First-principles data

According to RPBE//rev-vdW-DF2, cyclo[CH(SiI)CHCHCHCH](ads) → cyclo[CH(Si)CHCHCHCH](ads) + I(ads) on the mixed Ru/Si-terminated (110) surface of CsCl-structured RuSi (remark: close to its periodic image, so may depend on the cell's size; the barrier may be far too high, as the path may not begin at the reactant's lowest pose; DFT didn't follow the whole path) has an energy barrier for the surface reaction from the adsorbed initial state of 0.72 eV. According to rev-vdW-DF2, the elementary step SiF2* → SiF* + F* on O-covered Mo(110) with 10.7 preadsorbed O atoms per nm² (1.12 nm² cell) (remark: this method missed its lab check on clean surfaces' barriers; the layer rearranges into a higher form than its reference, and a lower one may exist; the layer has a lower arrangement that the search missed) has an energy barrier for the surface reaction from the adsorbed initial state of 0.76 eV. At the RPBE//rev-vdW-DF2 level, the reaction CH2CHCO* → CH2CCO* + H* on Rh(111) shows an energy barrier for the surface reaction from the adsorbed initial state of 0.73 eV. According to rev-vdW-DF2, SiClF* dissociation to SiF* and Cl* on NiSi(010) with mixed Ni/Si termination (indexed with b < a < c) (remark: this method missed its lab check; the surface itself rearranges) has an energy barrier for the surface reaction from the adsorbed initial state of 0.41 eV. At the RPBE//rev-vdW-DF2 level, cleavage of bromine from surface-bound SiH2Br, with SiH2 and Br both staying adsorbed, on C54-TiSi2(111) terminated by silicon shows an energy barrier for the surface reaction from the adsorbed initial state of 0.06 eV. According to rev-vdW-DF2, the reaction Al(CH3CH(CH2)CH3)(acac)* → Al(acac)* + CH3CH(CH2)CH3* on Al/Ir-terminated IrAl(110) (acac: acetylacetonate) (remark: this method missed its lab check) has an energy barrier for the surface reaction from the adsorbed initial state of 1.01 eV. At the r²SCAN+rVV10//rev-vdW-DF2 level, CH3CCH3(ads) → CH3CCH2(ads) + H(ads) on Si-terminated NiSi2(111) (remark: the same calculation in rev-vdW-DF2 missed its lab check) shows an energy barrier for the surface reaction from the adsorbed initial state of 0.40 eV. According to r²SCAN+rVV10//rev-vdW-DF2, the surface reaction CH3N(CH3)CHCN(CH3)CH3_ads → CH3N(CH2)CHCN(CH3)CH3_ads + H_ads on single-crystal Co(0001) (remark: the same calculation in rev-vdW-DF2 missed its lab check) has an energy barrier for the surface reaction from the adsorbed initial state of 0.99 eV. At the r²SCAN+rVV10//rev-vdW-DF2 level, the reaction acac* → CH3C(CH)O* + CH3CO* on Ru(10-15) (acac: acetylacetonate) (remark: the same calculation in rev-vdW-DF2 missed its lab check) shows an energy barrier for the surface reaction from the adsorbed initial state of 0.73 eV. According to r²SCAN+rVV10//rev-vdW-DF2, CH3C(O)NC* dissociation into CH3CO* and CN* on Cu(111) (remark: the same calculation in rev-vdW-DF2 missed its lab check) has an energy barrier for the surface reaction from the adsorbed initial state of 1.16 eV. At the rev-vdW-DF2 level, the reaction (CH3)3CN* → CH3C(CH2)(CH3)N* + H* on Mo/Si-terminated tetragonal MoSi2(110) (remark: this method missed its lab check) shows an energy barrier for the surface reaction from the adsorbed initial state of 1.11 eV. At the r²SCAN+rVV10//rev-vdW-DF2 level, the bond-breaking step that turns adsorbed BBB into adsorbed B2 plus boron adatom on Al/Ni-terminated NiAl(110) (remark: the same calculation in rev-vdW-DF2 missed its lab check; the saddle has no imaginary mode on a rigid slab; the surface itself rearranges) shows an energy barrier for the surface reaction from the adsorbed initial state of 1.14 eV. According to r²SCAN+rVV10//rev-vdW-DF2, the reaction AlH3(N(CH3)3)* → AlH2(N(CH3)3)* + H* on Ir(111) precovered with 11.6 F per nm² (1.03 nm² cell) (remark: the same calculation in rev-vdW-DF2 missed its lab check on clean surfaces' barriers; it may split as it lands; the saddle has no imaginary mode on a rigid slab) has an energy barrier for the surface reaction from the adsorbed initial state of 0.15 eV. According to RPBE//rev-vdW-DF2, bond scission in CCHCHC* to give CHCHC* and a carbon adatom on the Al-terminated (110) facet of γ-TiAl has an energy barrier for the surface reaction from the adsorbed initial state of 1.52 eV. According to RPBE//rev-vdW-DF2, the reaction Ti(CH3CH(CH3)O)3(NH)* → Ti(CH3CH(CH3)O)3N* + H* on N/Ti-terminated TiN(100) has an energy barrier for the surface reaction from the adsorbed initial state of 1.45 eV. At the rev-vdW-DF2 level, the bond-breaking step that turns adsorbed CoH(PF2)(PF3)2 into adsorbed Co(PF2)(PF3)2 plus hydrogen adatom on Al/Co-terminated CoAl(110) (remark: this method missed its lab check; the program warned about an electronic state) shows an energy barrier for the surface reaction from the adsorbed initial state of 0.10 eV.